Simulation summary

PET-OMat-S+D3(BJ) (machine-learned potential) predicts that a sheet of Sb₆SeTe₈ (C2/m, monoclinic) (2 layers thick) has a cleavage energy of 0.40 J/m2.